First-principles data

We ran derived from DFT (r2SCAN) on Ti3O3N2 (Cmcm) and found that its band gap of the r2SCAN run from which G0W0 starts is 1.90 eV.

When MgGeAs2 (I-42d) is calculated with derived from DFT (r2SCAN), the band gap of the r2SCAN run from which G0W0 starts is 1.21 eV.

We ran derived from DFT (r2SCAN) on Ag2CdGeSeS3 (No. 8) and found that its band gap of the r2SCAN run from which G0W0 starts is 0.77 eV.

When wurtz-stannite Li2CdSiS4 is calculated with derived from DFT (r2SCAN), the band gap of the r2SCAN run from which G0W0 starts is 3.22 eV.

We ran derived from DFT (r2SCAN) on Cs2Sr3I8 (C2/m) and found that its band gap of the r2SCAN run from which G0W0 starts is 4.63 eV.

We ran derived from DFT (r2SCAN) on Tm2S3 (Ia-3) (remark: 4f levels left out) and found that its band gap of the r2SCAN run from which G0W0 starts is 2.64 eV.

When LuBi(BO3)2 (No. 148) is calculated with derived from DFT (r2SCAN), the band gap of the r2SCAN run from which G0W0 starts is 4.39 eV.

We ran derived from DFT (r2SCAN) on TbRhO3 (Pnma) (remark: 4f levels left out) and found that its band gap of the r2SCAN run from which G0W0 starts is 1.16 eV.

We ran DFT (r2SCAN) on MgFeGaO4 (Imma) (start: r²SCAN) and found that its band gap of the r2SCAN run from which G0W0 starts is 1.11 eV.

We ran derived from DFT (r2SCAN) on B1 yttrium nitride and found that its band gap of the r2SCAN run from which G0W0 starts is 0.57 eV.

We ran derived from DFT (r2SCAN) on Ga2GeTe (No. 122) and found that its band gap of the r2SCAN run from which G0W0 starts is 0.79 eV.

We ran derived from DFT (r2SCAN) on Zn2SnSiN4 (No. 31) and found that its band gap of the r2SCAN run from which G0W0 starts is 1.64 eV.

We ran derived from DFT (r2SCAN) on Ho3CuGeS7 (No. 173) (remark: 4f levels left out) and found that its band gap of the r2SCAN run from which G0W0 starts is 2.05 eV.

We ran DFT (r2SCAN) on FeCrTeO6 (No. 102) and found that its band gap of the r2SCAN run from which G0W0 starts is 0.98 eV.

We ran DFT (r2SCAN) on Mg4VO5 (No. 87) (start: r²SCAN) and found that its band gap of the r2SCAN run from which G0W0 starts is 2.04 eV.

We ran derived from DFT (r2SCAN) on Cd2Si2As3P (No. 5) and found that its band gap of the r2SCAN run from which G0W0 starts is 1.38 eV.

We ran derived from DFT (r2SCAN) on Ba6ZrO8 (No. 225) and found that its band gap of the r2SCAN run from which G0W0 starts is 3.02 eV.

When barium antimonate (No. 162) is calculated with derived from DFT (r2SCAN), the band gap of the r2SCAN run from which G0W0 starts is 3.79 eV.

When MgZn2Te3 (No. 9) is calculated with derived from DFT (r2SCAN), the band gap of the r2SCAN run from which G0W0 starts is 2.21 eV.

We ran DFT (r2SCAN) on tetragonal strontium nickel tungstate (start: r²SCAN) and found that its band gap of the r2SCAN run from which G0W0 starts is 2.75 eV.

When rhombohedral YOF (R-3m) is calculated with derived from DFT (r2SCAN), the band gap of the r2SCAN run from which G0W0 starts is 5.49 eV.

When TlGeS2 (No. 62) is calculated with derived from DFT (r2SCAN), the band gap of the r2SCAN run from which G0W0 starts is 1.75 eV.

When Cu4Mo5O17 (No. 2) is calculated with derived from DFT (r2SCAN), the band gap of the r2SCAN run from which G0W0 starts is 0.88 eV.

When AgMg2F5 (No. 63) is calculated with derived from DFT (r2SCAN), the band gap of the r2SCAN run from which G0W0 starts is 2.82 eV.

We ran derived from DFT (r2SCAN) on C-type thulium oxide (remark: 4f levels left out) and found that its band gap of the r2SCAN run from which G0W0 starts is 4.63 eV.

We ran derived from DFT (r2SCAN) on Zn2PN3 (No. 36) and found that its band gap of the r2SCAN run from which G0W0 starts is 3.17 eV.

When NiV2Te2O10 (No. 2) (start: r²SCAN) is calculated with DFT (r2SCAN), the band gap of the r2SCAN run from which G0W0 starts is 1.93 eV.

When zircon-type lutetium orthovanadate (No. 141) is calculated with derived from DFT (r2SCAN), the band gap of the r2SCAN run from which G0W0 starts is 3.32 eV.

We ran derived from DFT (r2SCAN) on CuGaOS (No. 14) and found that its band gap of the r2SCAN run from which G0W0 starts is 0.44 eV.

When KY2CuS4 (No. 63) is calculated with derived from DFT (r2SCAN), the band gap of the r2SCAN run from which G0W0 starts is 1.19 eV.

When spinel nickel germanate (start: r²SCAN) is calculated with DFT (r2SCAN), the band gap of the r2SCAN run from which G0W0 starts is 2.37 eV.

We ran DFT (r2SCAN) on SnVO4 (No. 65) (start: r²SCAN) and found that its band gap of the r2SCAN run from which G0W0 starts is 0.58 eV.